Simulation summary

Q: What does rev-vdW-DF2 give for outward diffusion of C at the Ru(10-11) surface (1.5 C atoms/nm², from its most stable site 2.15 to 4.3 Å deep to that up to 2.15 Å deep) (remark: this method missed its lab check)?
A: The overall barrier (without zero-point energy) is 1.62 eV, the zero-point correction to the barrier is -0.02 eV and the rate prefactor (300 °C) is 7.7e+12 s⁻¹.